Simulation summary

Formula	Symmetry	System	Method	Electronic DOS in a window of about ±0.2 eV centered on the Fermi energy [states/eV per atom]
hexagonal Y2RhGa3	P63/mmc	(10-10) surface, film thickness 9.4 Å	PBEsol	0.502